Calculated properties

Fe-Co-Ni compound Fe$_3$Co$_2$Ni$_7$ [Pmm2, orthorhombic], biaxially strained by +1.2% in the (001) plane by PBEsol => mean density of states in a window of roughly ±0.4 eV centred on E$_F$ 0.842 states/eV per atom, spin polarization near the Fermi level -52.09 %, largest on-site spin moment 2.837 Bohr magnetons, strain energy per atom 2.463 meV/atom, average in-plane normal stress (+ tensile, − compressive) 3.208 GPa
Na3ZrF8 [Cmcm] by SevenNet-l3i5+D3(BJ) (machine-learned potential) => incompressibility 30 GPa
Cs3Mn2NiO6 [P1] by PBE+U => net magnetization 0.25 μB/atom
Co-Ni-In compound Co$_2$NiIn$_3$ [P$\bar{3}$m1, trigonal] by PBE => net magnetization 0.30 μB/atom